Formula & Space group & System & Theory & Remark & Result \\
\hline
triclinic sodium orthosilicate & P1̄, No. 2 & - & DFT-r2SCAN & - & electron Fröhlich coupling constant 2.93; polaronic binding energy of a conduction electron 165 meV; polaron-renormalized electron effective mass 0.88 m_0; average longitudinal optical (LO) phonon energy 54 meV \\
ZnBe3O4 & I-42m & - & DFT-r2SCAN & - & highest linear electro-optical (Pockels) coefficient 1.01 pm/V; (n³r)_max 5.93 pm/V; maximum electro-optic figure of merit n³r/ε (ε along the field) 0.74 pm/V \\
Ca2NiTe4O10Cl2 & P-1 & - & r²SCAN+U & - & constant-volume specific heat capacity at 298 K 0.433 kJ/(kg K) \\
orthorhombic dihydroxyaluminum sodium carbonate & Imma, No. 74 & - & DFT-r2SCAN & - & spontaneous electric polarisation (Ps) 0.0 μC/cm² \\
tetragonal tungsten digermanide & I4/mmm, No. 139 & mobile holes (h⁺) & r²SCAN + SOC & The undoped crystal's own electrons and holes change the coefficient by 10 μV/K or more up to 10²¹ per cm³ at 300 K, up to 10²¹ at 600 K and up to 10²¹ at 900 K, and the second set's often at heavier doping and lower temperature too. Those values, of which some even have their sign reversed, hang on the overlap, and on giving electrons and holes the same relaxation time. HSE06 gives these bands no gap & thermopower at 900 K for a doping level of 1e+18 cm⁻³ -18 uV/K; thermopower at 900 K for a doping level of 1e+19 cm⁻³ -18 uV/K; thermopower at 900 K for a doping level of 1e+20 cm⁻³ -16 uV/K; thermopower at 900 K for a doping level of 1e+21 cm⁻³ 3 uV/K \\
Sr4Ti3O10 & I4/mmm & - & DFT-r2SCAN & - & percent a-axis strain at 1% volumetric strain 0.33; percentage change in lattice constant c for a volume change of 1% 0.35 \\
alpha-tantalum hemicarbide & P3̄m1, No. 164 & - & PBEsol + SOC & - & ħω_ph at 50% of cumulative ρ(77 K) 17 meV \\
orthorhombic silicon diphosphide & Pnma, No. 62 & - & DFT-HSE06 & - & electronic dielectric constant 8.10; RI 2.85; birefringence 0.542; sub-bandgap reflectance 0.230; electronic contribution to the polarizability 10.4 Å³ per formula unit \\
Fe₂Li₃Na₃F₁₂ fluoride garnet & - & - & r²SCAN+U and HSE06 & - & static dielectric constant 6 \\
orthorhombic NaZnSiO₄H & P2₁2₁2₁, No. 19 & - & DFT-r2SCAN & - & static dielectric constant 7 \\
double perovskite MoCoBa₂O₆ & - & - & r²SCAN+U & without LO-TO splitting & maximum zone-center phonon frequency (no LO-TO splitting) 773 cm⁻¹ \\
hexagonal In₂CaP₂ & P6₃/mmc, No. 194 & - & DFT-r2SCAN & - & rms vibrational amplitude of calcium along a single axis at T = 298 K 0.099 Å; rms vibrational amplitude of indium along a single axis at T = 298 K 0.095 Å; rms vibrational amplitude of phosphorus along a single axis at T = 298 K 0.088 Å \\
tetragonal In₃CuP₂Te₂ & P4̄m2, No. 115 & - & HSE06 + SOC & - & Sa (undoped, 600 K) -346 uV/K; Sa (undoped, 900 K) -237 uV/K; intrinsic Seebeck coefficient along the c axis at 600 K -535 uV/K; intrinsic Seebeck coefficient along the c axis at 900 K -400 uV/K \\
monoclinic FeZnSi₂O₆ & C2/c, No. 15 & - & r²SCAN+U & without LO-TO splitting & maximum zone-center phonon frequency (no LO-TO splitting) 1066 cm⁻¹ \\
rhombohedral RhScBa₃O₆ & R3̄c, No. 167 & for T = 300 K & DFT-r2SCAN & - & lattice thermal conductivity κL in the a direction 4.6 W m⁻¹ K⁻¹; κL along b 4.6 W m⁻¹ K⁻¹; lattice thermal conductivity along [001] 9.1 W m⁻¹ K⁻¹ \\
trigonal TlAs₂O₆ & P3̄1m, No. 162 & - & DFT-r2SCAN & - & r.m.s. amplitude of thermal vibration of Tl along the c-axis at T = 298 K 0.108 Å; √⟨u_⊥c²⟩ of Tl at 298 K 0.120 Å; r.m.s. amplitude of thermal vibration of As along the c-axis at T = 298 K 0.081 Å; √⟨u_⊥c²⟩ of As at 298 K 0.059 Å; r.m.s. amplitude of thermal vibration of O along the c-axis at T = 298 K 0.091 Å; √⟨u_⊥c²⟩ of O at 298 K 0.076 Å \\
tetragonal In₂Ba₃O₅Se & P4/mmm, No. 123 & - & r²SCAN + SOC & The undoped crystal's own electrons and holes change the coefficient by 10 μV/K or more up to 10¹⁹ per cm³ at 900 K, and the second set's often at heavier doping and lower temperature too. Those values hang on the gap, and on giving electrons and holes the same relaxation time. r2SCAN usually makes a gap too narrow. HSE06 gives these bands a gap of 1.31 eV & Sa (undoped, 600 K) -410 uV/K; Sa (undoped, 900 K) -292 uV/K; intrinsic Seebeck coefficient along the c axis at 600 K -746 uV/K; intrinsic Seebeck coefficient along the c axis at 900 K -525 uV/K \\
Zn3InAlO6 & R3m & - & DFT-r2SCAN & - & phonon free energy Fph(50 K) 67 meV/atom; phonon free energy Fph(100 K) 65 meV/atom; phonon free energy Fph(200 K) 56 meV/atom; phonon free energy Fph(298 K) 41 meV/atom; phonon free energy Fph(600 K) -44 meV/atom; phonon free energy Fph(1000 K) -211 meV/atom \\
tetragonal Cu₃Ba₂O₄F₂ & I4/mmm, No. 139 & for T = 300 K & DFT-r2SCAN & - & κ_lat 2.1 W m⁻¹ K⁻¹; isotopically pure lattice thermal conductivity 2.1 W m⁻¹ K⁻¹; lattice thermal conductivity κL for 100 nm grains 2.0 W m⁻¹ K⁻¹; thermal diffusivity due to phonons 0.87 mm²/s; volumetric heat capacity at constant volume 2.44 MJ/(m³ K); heat-capacity-weighted anharmonic linewidth-to-frequency ratio in percent 6.3 \\
hexagonal CuEr₃SiS₇ & P6₃, No. 173 & - & DFT-r2SCAN & - & maximum polar-mode LO frequency ωLO 572 cm⁻¹ \\
cubic OsYBa₂O₆ & Fm3̄m, No. 225 & for T = 300 K & DFT-r2SCAN & - & cubic-to-harmonic force ratio in percent at classical thermal displacements 16; percentage share of four-phonon interactions in the scattering of heat-conducting phonons 18; 100 × κC/(κP + κC) 3 \\
monoclinic MoTiSr₂O₆ & C2/m, No. 12 & - & r²SCAN+U & - & theoretical band gap 0.5 eV \\
cubic RuTaSb & F4̄3m, No. 216 & electrons as charge carriers & HSE06 + SOC & - & thermopower at 300 K for a doping level of 1e+18 cm⁻³ -449 uV/K; thermopower at 300 K for a doping level of 1e+19 cm⁻³ -255 uV/K; thermopower at 300 K for a doping level of 1e+20 cm⁻³ -94 uV/K; thermopower at 300 K for a doping level of 1e+21 cm⁻³ -44 uV/K \\
trigonal magnesium antimonide & - & mobile holes (h⁺) & r²SCAN + SOC & The undoped crystal's own electrons and holes change the coefficient by 10 μV/K or more up to 10¹⁸ per cm³ at 600 K and up to 10¹⁹ at 900 K, and the second set's often at heavier doping and lower temperature too. Those values, of which some even have their sign reversed, hang on the gap, and on giving electrons and holes the same relaxation time. r2SCAN usually makes a gap too narrow. HSE06 gives these bands a gap of 0.48 eV & thermopower at 300 K for a doping level of 1e+18 cm⁻³ 379 uV/K; thermopower at 300 K for a doping level of 1e+19 cm⁻³ 194 uV/K; thermopower at 300 K for a doping level of 1e+20 cm⁻³ 62 uV/K; thermopower at 300 K for a doping level of 1e+21 cm⁻³ 27 uV/K \\